First-principles data

hybrid DFT (HSE06) run on MgSr₂N₆C₆O₆ in #148 finished: theoretical band gap = 5.8 eV
DD-r2SCANH run on B₂AsSb in #115, -2.25% uniaxial deformation along [001] finished: theoretical band gap = 1.1 eV
HSE06+D3(BJ) run on BiSb3S4F4 in Pm finished: theoretical band gap = 2.1 eV
hybrid DFT (HSE06) run on AlZr₂Mg in #139 finished: theoretical band gap = 0.0 eV